Calculated properties

| formula | space group | case | functional | result |
|---|---|---|---|---|
| tetragonal ordered Sr0.75Ca0.25FeO3 | P4/mmm, no. 123 | point defect Zn_Fe, 1 in 8 | DFT (r2SCAN) | lattice constant a 5.389 angstrom; c-axis lattice parameter 7.634 angstrom; avg. dopant–NN distance (6 neighbors) 2.019 angstrom; relative change in mean atomic volume 0.420 % |
| tetragonal Ni3Co4Ru | P4/mmm, no. 123 | - | DFT (PBEsol) | lattice constant a 3.502 angstrom; c-axis lattice parameter 6.989 angstrom; mass per unit volume 9.939 g/cm^3; mean nearest-neighbour (NN) spacing 2.461 angstrom; average bond length from Ru to its 12 closest atoms 2.486 angstrom |
| tetragonal YZnGa5 | P4/mmm, no. 123 | point defect Sn_Ga (11-fold site), 1 in 20 | DFT (r2SCAN) | lattice constant a 4.430 angstrom; c-axis lattice parameter 6.855 angstrom; avg. dopant–NN distance (11 neighbors) 3.051 angstrom; relative change in mean atomic volume 1.901 % |
| tetragonal Ca2Ni3GaGe4 | P-4m2, no. 115 | - | DFT (r2SCAN) | lattice constant a 4.067 angstrom; c-axis lattice parameter 10.11 angstrom |
| Mg3AuN | Pm-3m | O substituting for N, 1 in 8 | DFT (r2SCAN) | lattice constant a 4.223 angstrom; avg. dopant–NN distance (6 neighbors) 2.124 angstrom; relative change in mean atomic volume -0.258 % |
| Ti6WO12 | R-3 | - | DFT (r2SCAN) | lattice constant a 9.070 angstrom; c-axis lattice parameter 8.242 angstrom; mass per unit volume 5.625 g/cm^3; mean nearest-neighbour (NN) spacing 1.978 angstrom; shortest interatomic distance 1.974 angstrom |
| hexagonal AuIn | P6_3/mmc, no. 194 | - | DFT (r2SCAN) | lattice constant a 4.282 angstrom; c-axis lattice parameter 5.635 angstrom; mass per unit volume 11.57 g/cm^3; mean nearest-neighbour (NN) spacing 2.832 angstrom; shortest interatomic distance 2.818 angstrom |
| PbHgSSe | P3m1 | Ag substituting for Pb, 1 in 9 | DFT (r2SCAN) | lattice constant a 4.264 angstrom; c-axis lattice parameter 7.163 angstrom; avg. dopant–NN distance (3 neighbors) 2.473 angstrom; relative change in mean atomic volume -1.397 % |